According to r2SCAN for the defects, against the other code's G0W0 band edges, ZnInNS in Pca21 has a p-type doping limit above the G0W0 VBM of 1.32 eV and an n-type Fermi-level limit below the G₀W₀ conduction band edge of -1.21 eV.